formula; symmetry; system; functional; remark; formation energy E_f [eV]
GaIn7P8; #216; neutral vacancy on the In sublattice (VIn), 4a position, fractional coordinates 0, 0, 0, indium-rich environment; r²SCAN+rVV10; ends as P on In's site beside a vacancy of P; 3.62
In4As3P; P-43m; neutral In vacancy, In-rich; r²SCAN+rVV10; ends as As on In's site beside a vacancy of As; 3.45
Zn6Pr2Ge3; #189; neutral vacancy on the Ge sublattice (VGe), Ge-rich growth conditions; r2SCAN; ends as Zn on Ge's site, 4.8 Å from a vacancy of Zn; 1.15
delafossite InAgO2; -; neutral vacancy on the In sublattice (VIn), In-rich growth conditions; r2SCAN; ends as Ag on In's site beside a vacancy of Ag; 6.49
AgPd5P; #123; neutral vacancy on the Ag sublattice (VAg), Ag-rich growth conditions; r2SCAN; ends as Pd on Ag's site beside a vacancy of Pd; 1.21
V2Mg3O8; #64; neutral vacancy on the O sublattice (v_{O}), Wyckoff site 16g, x = 0.23, y = 0.12, z = 0.5, oxygen-rich environment; r2SCAN; -; 5.45
NbVP; Pnma; neutral Nb vacancy, Nb-rich; r2SCAN; ends as V on Nb's site beside a vacancy of V; 1.94
Ga3CuP2Se2; #115; neutral vacancy on the Ga sublattice (VGa), Wyckoff position 2f at (0.5, 0.5, 0.26), in the Ga-rich limit; r2SCAN; ends as Cu on Ga's site beside a vacancy of Cu; 1.24